HSE06 run on diamond cubic Si, Co on a lattice site, charge -1, spin 1, about Cs symmetry, nucleus: Si with 1 Co at 2.31 Å and 3 Si at 2.33 to 2.38 Å, 2.31 Å from the atom with the most spin, mean of 2 alike finished: net unpaired spin inside the atomic Voronoi polyhedron = -0.012 electrons, site-projected net spin of s character (PAW sphere) = -0.004 electrons, p-orbital spin population in the atom's PAW sphere = -0.023 electrons, d-projected spin magnetization within the atom's PAW sphere = 0.003 electrons
r2SCAN on HSE06 geometries run on 4H-SiC (P63mc), vacancy of Si, 4H polytype, charge -3, spin 1/2, on the quasi-cubic site of Si, about Cs symmetry, nucleus: Si with 4 C at 1.83 to 1.91 Å, 1.83 Å from the atom with the most spin, mean of 2 alike finished: net unpaired spin inside the atomic Voronoi polyhedron = 0.003 electrons
DD-PBE0 on HSE06 geometries run on monoclinic HfO2, H–Al complex (H_i–Al_Hf), charge -1, spin 1/2, about C1 symmetry, nucleus: Hf with 7 O at 2.05 to 2.36 Å and 1 H at 2.56 Å, with the most spin (remark: this charge is never the stable one) finished: net unpaired spin inside the atomic Voronoi polyhedron = 0.277 electrons